First-principles data

[r2SCAN meta-GGA] amorphous InGaZnO4 of low density (5.53 g/cm³), Ga atom (bonded to 4 O; 1.80 Å from the defect) at an O vacancy (charge +2; the missing O was bonded to 1 In, 1 Ga and 1 Zn; nearest metals Ga at 1.8 Å, Zn at 1.8 Å, In at 2.2 Å, Zn at 2.8 Å and Zn at 3.3 Å) (remark: not checked against measurements; a learned potential made the glass; without the cell's charged background, about 0.2 eV higher per unit of positive charge; with the core hole its sign may differ): initial-state gallium 1s core-electron binding energy minus its mean value in the film without defects = -0.59 eV, initial-state Ga 1s core-level binding energy shift relative to the same atom in the defect-free structure = -0.14 eV